Simulation summary

At the MACE-MPA-0 (machine-learned potential) level, an Y2Cr2C3(010) slab (C2/m, No. 12) (t_film = 5.0 Å) shows a surface energy of 2.0 J/m².

At the MS0 level, a Rb2ZrCl2I4(001) slab (C2/m, No. 12) (t_film = 12.8 Å) (remark: doubtful: it includes the strain energy of another functional's geometry) shows a surface energy of 0.1 J/m².